Calculated properties

r²SCAN-D4//ωB97X-D3(BJ) gives the gas-phase dissociative ionization e⁻ + pyridazine → C4H3N2⁺ (SMILES [c]1ccnnc1) + H + 2 e⁻ a 0 K thermochemical threshold energy of 12.63 eV.
ωB97M-V//ωB97X-D3(BJ) predicts that the gas-phase dissociative ionization e⁻ + Ga(allyl)2 → Ga(allyl)⁺ + allyl + 2 e⁻ (remark: not checked against measurements) has a 0 K thermochemical threshold energy of 7.80 eV.